First-principles data

AsPTa (space group P2/m, No. 10), 1/1 superlattice; PET-OMAD-S (machine-learned potential); Hill-averaged shear modulus G_H: 91.19 GPa; Hill-averaged Young's modulus: 226.8 GPa
AgAuCdMg2Zn (space group P-6m2, No. 187), 1/1 superlattice; MACE-MPA-0 (machine-learned potential); Hill-averaged shear modulus G_H: 18.38 GPa; Hill-averaged Young's modulus: 50.41 GPa; stiffness matrix element C11: 113.7 GPa; stiffness matrix element C12: 76.07 GPa; stiffness matrix element C13: 33.43 GPa; stiffness matrix element C33: 92.50 GPa
Co2MoRu4W (space group P-6m2, No. 187), 1/1 superlattice; MACE-MPA-0 (machine-learned potential); Hill-averaged shear modulus G_H: 107.7 GPa; Hill-averaged Young's modulus: 287.8 GPa; stiffness matrix element C11: 431.0 GPa; stiffness matrix element C12: 211.3 GPa; stiffness matrix element C13: 212.4 GPa; stiffness matrix element C33: 510.2 GPa
CsLuSSe (space group P2/m, No. 10), 1/1 superlattice; SevenNet-l3i5 (machine-learned potential); Hill-averaged shear modulus G_H: 22.71 GPa; Hill-averaged Young's modulus: 56.96 GPa; Poisson's ratio ν_H in the Hill approximation: 0.254; polycrystalline longitudinal elastic wave velocity v_l: 3.452 km s⁻¹; v_t (polycrystal): 1.982 km s⁻¹; θ_D from elastic constants: 210.7 K
Al2BaLaSi2 (space group P6mm, No. 183), 1/1 superlattice; PET-OMAD-S (machine-learned potential); Hill-averaged shear modulus G_H: 32.75 GPa; Hill-averaged Young's modulus: 80.64 GPa; max. Γ phonon freq. (computed cell): 396.8 1/cm
GeCAs2O (space group Cc); MACE-MPA-0 (machine-learned potential); Hill-averaged shear modulus G_H: 16.37 GPa; Hill-averaged Young's modulus: 42.52 GPa; max. Γ phonon freq. (computed cell): 961.1 1/cm; Poisson's ratio ν_H in the Hill approximation: 0.299; polycrystalline longitudinal elastic wave velocity v_l: 3.502 km s⁻¹; v_t (polycrystal): 1.876 km s⁻¹
CoGe2NiSi2 (space group R-3m, No. 166), 4/4 superlattice; MACE-MPA-0 (machine-learned potential); Hill-averaged shear modulus G_H: 49.82 GPa; Hill-averaged Young's modulus: 134.4 GPa; stiffness matrix element C11: 213.8 GPa; stiffness matrix element C12: 114.3 GPa; stiffness matrix element C13: 112.4 GPa; stiffness matrix element C33: 228.3 GPa
CdMg3S2Se2 (space group Pm, No. 6), 2/2 superlattice; PET-MAD-S 1.6+D3(BJ) (machine-learned potential); Hill-averaged shear modulus G_H: 17.61 GPa; Hill-averaged Young's modulus: 47.71 GPa; Poisson's ratio ν_H in the Hill approximation: 0.354; polycrystalline longitudinal elastic wave velocity v_l: 4.773 km s⁻¹; v_t (polycrystal): 2.267 km s⁻¹; θ_D from elastic constants: 260.8 K
AlGaN4Sc2 (space group P3m1, No. 156), 1/1 superlattice; DFT (PBEsol); Hill-averaged shear modulus G_H: 60.25 GPa; Hill-averaged Young's modulus: 160.7 GPa; stiffness matrix element C11: 264.9 GPa; stiffness matrix element C12: 122.5 GPa; stiffness matrix element C13: 126.0 GPa; stiffness matrix element C33: 187.3 GPa
Cu2MnS2Se2Sn (space group Fmm2, No. 42), 1/1 superlattice; PET-OMat-S (machine-learned potential); Hill-averaged shear modulus G_H: 21.52 GPa; Hill-averaged Young's modulus: 57.64 GPa; max. Γ phonon freq. (computed cell): 289.9 1/cm; Poisson's ratio ν_H in the Hill approximation: 0.339; polycrystalline longitudinal elastic wave velocity v_l: 4.263 km s⁻¹; v_t (polycrystal): 2.102 km s⁻¹
PdPtSi2 (space group P21/m), 1 + 1 superlattice; MACE-MPA-0 (machine-learned potential); Hill-averaged shear modulus G_H: 65.69 GPa; Hill-averaged Young's modulus: 173.9 GPa; max. Γ phonon freq. (computed cell): 349.0 1/cm; Poisson's ratio ν_H in the Hill approximation: 0.323; polycrystalline longitudinal elastic wave velocity v_l: 5.037 km s⁻¹; v_t (polycrystal): 2.574 km s⁻¹
TaNbCN (space group P-6m2), 2 + 2 superlattice; PET-MAD-S 1.6 (machine-learned potential); Hill-averaged shear modulus G_H: 136.8 GPa; Hill-averaged Young's modulus: 348.5 GPa; stiffness matrix element C11: 470.8 GPa; stiffness matrix element C12: 130.4 GPa; stiffness matrix element C13: 124.0 GPa; stiffness matrix element C33: 623.3 GPa
GeHfO8Si2 (space group Pmm2, No. 25), 2/2 superlattice; MACE-MPA-0 (machine-learned potential); Hill-averaged shear modulus G_H: 132.7 GPa; Hill-averaged Young's modulus: 334.9 GPa; Poisson's ratio ν_H in the Hill approximation: 0.262; polycrystalline longitudinal elastic wave velocity v_l: 8.081 km s⁻¹; v_t (polycrystal): 4.591 km s⁻¹; θ_D from elastic constants: 715.8 K
GePdPtSi (space group Pm, No. 6); MACE-MPA-0 (machine-learned potential); Hill-averaged shear modulus G_H: 53.37 GPa; Hill-averaged Young's modulus: 143.0 GPa; max. Γ phonon freq. (computed cell): 332.9 1/cm
Cd4S2SeTe (space group Pm, No. 6), 1/1 superlattice; Stillinger-Weber (force field); Hill-averaged shear modulus G_H: 31.18 GPa; Hill-averaged Young's modulus: 78.38 GPa; Poisson's ratio ν_H in the Hill approximation: 0.257; polycrystalline longitudinal elastic wave velocity v_l: 4.198 km s⁻¹; v_t (polycrystal): 2.401 km s⁻¹; θ_D from elastic constants: 262.7 K
Na6BiP (space group P-3m1), 2 + 2 superlattice; PET-OMat-S (machine-learned potential); Hill-averaged shear modulus G_H: 9.84 GPa; Hill-averaged Young's modulus: 25.08 GPa
Al2BaGa2 (space group Cmm2, No. 35), 2/2 superlattice; PET-OMAD-S (machine-learned potential); Hill-averaged shear modulus G_H: 26.66 GPa; Hill-averaged Young's modulus: 67.99 GPa; Poisson's ratio ν_H in the Hill approximation: 0.275; polycrystalline longitudinal elastic wave velocity v_l: 4.171 km s⁻¹; v_t (polycrystal): 2.324 km s⁻¹; θ_D from elastic constants: 273.9 K
HfSSe (space group P-3m1, No. 164), 2/2 superlattice; PBE+D3(BJ); Hill-averaged shear modulus G_H: 27.97 GPa; Hill-averaged Young's modulus: 67.83 GPa; stiffness matrix element C11: 133.5 GPa; stiffness matrix element C12: 25.49 GPa; stiffness matrix element C13: 9.32 GPa; stiffness matrix element C33: 47.22 GPa
zinc-blende AlP (space group F-43m); GFN1-xTB (tight binding); Hill-averaged shear modulus G_H: 37.87 GPa; Hill-averaged Young's modulus: 96.12 GPa; stiffness matrix element C11: 102.6 GPa; stiffness matrix element C12: 52.75 GPa; stiffness matrix element C44: 50.12 GPa; Poisson's ratio ν_H in the Hill approximation: 0.269
CoIrSi2 (space group Pmc21, No. 26); MACE-MPA-0 (machine-learned potential); Hill-averaged shear modulus G_H: 86.06 GPa; Hill-averaged Young's modulus: 223.8 GPa; max. Γ phonon freq. (computed cell): 412.3 1/cm
C6Nb5Ta (space group P-62m, No. 189); SevenNet-0 (machine-learned potential); Hill-averaged shear modulus G_H: 86.39 GPa; Hill-averaged Young's modulus: 236.4 GPa; stiffness matrix element C11: 406.4 GPa; stiffness matrix element C12: 278.9 GPa; stiffness matrix element C13: 223.6 GPa; stiffness matrix element C33: 427.9 GPa
AlAu2O4Pb (space group P-3m1, No. 164), 1/1 superlattice; SevenNet-0 (machine-learned potential); Hill-averaged shear modulus G_H: 27.89 GPa; Hill-averaged Young's modulus: 78.38 GPa; max. Γ phonon freq. (computed cell): 695.1 1/cm; Poisson's ratio ν_H in the Hill approximation: 0.405; polycrystalline longitudinal elastic wave velocity v_l: 4.167 km s⁻¹; v_t (polycrystal): 1.664 km s⁻¹
AlAs2GaInSb (space group Pmn21, No. 31), 2/2 superlattice; PET-OMat-S (machine-learned potential); Hill-averaged shear modulus G_H: 29.23 GPa; Hill-averaged Young's modulus: 73.71 GPa
ZrCrN2 (space group P4/mmm); PET-OMat-S (machine-learned potential); Hill-averaged shear modulus G_H: 125.8 GPa; Hill-averaged Young's modulus: 312.4 GPa; stiffness matrix element C11: 370.2 GPa; stiffness matrix element C12: 124.1 GPa; stiffness matrix element C13: 101.5 GPa; stiffness matrix element C33: 421.2 GPa
H2Sr (space group Fm-3m, No. 225); PET-OMat-S+D3(BJ) (machine-learned potential); Hill-averaged shear modulus G_H: 28.57 GPa; Hill-averaged Young's modulus: 67.81 GPa; stiffness matrix element C11: 73.98 GPa; stiffness matrix element C12: 17.10 GPa; stiffness matrix element C44: 28.66 GPa; Poisson's ratio ν_H in the Hill approximation: 0.187
Pd2SiGe (space group Pmc21), 1 + 1 superlattice; PET-OMat-S (machine-learned potential); Hill-averaged shear modulus G_H: 45.37 GPa; Hill-averaged Young's modulus: 122.2 GPa; max. Γ phonon freq. (computed cell): 326.7 1/cm; Poisson's ratio ν_H in the Hill approximation: 0.346; polycrystalline longitudinal elastic wave velocity v_l: 4.850 km s⁻¹; v_t (polycrystal): 2.351 km s⁻¹
As2Ga3InSb2 (space group Pm, No. 6); PET-OMAD-S (machine-learned potential); Hill-averaged shear modulus G_H: 27.19 GPa; Hill-averaged Young's modulus: 69.63 GPa
AlGaHgS4 (space group P2, No. 3), 2/2 superlattice; MACE-MPA-0 (machine-learned potential); Hill-averaged shear modulus G_H: 21.23 GPa; Hill-averaged Young's modulus: 54.22 GPa
Zn4S2TeSe (space group P-4m2), 1 + 1 superlattice; SevenNet-l3i5 (machine-learned potential); Hill-averaged shear modulus G_H: 21.19 GPa; Hill-averaged Young's modulus: 56.81 GPa; stiffness matrix element C11: 90.93 GPa; stiffness matrix element C12: 33.74 GPa; stiffness matrix element C13: 51.20 GPa; stiffness matrix element C33: 80.03 GPa
Cr2N6NbTi2V (space group P-3m1, No. 164), 2/2 superlattice; PET-OMat-S (machine-learned potential); Hill-averaged shear modulus G_H: 126.3 GPa; Hill-averaged Young's modulus: 325.6 GPa; stiffness matrix element C11: 434.8 GPa; stiffness matrix element C12: 161.4 GPa; stiffness matrix element C13: 190.6 GPa; stiffness matrix element C33: 364.9 GPa
Hf5Nb2Ti5 (space group Pm, No. 6), 1/1 superlattice; PET-OMAD-S (machine-learned potential) (remark: doubtful: it relaxed to a cell whose proportions differ from the given one's by over 8%); Hill-averaged shear modulus G_H: 26.07 GPa; Hill-averaged Young's modulus: 72.20 GPa
PtNiZn2 (space group Pmmm); MACE-MPA-0 (machine-learned potential); Hill-averaged shear modulus G_H: 58.33 GPa; Hill-averaged Young's modulus: 155.1 GPa; max. Γ phonon freq. (computed cell): 202.4 1/cm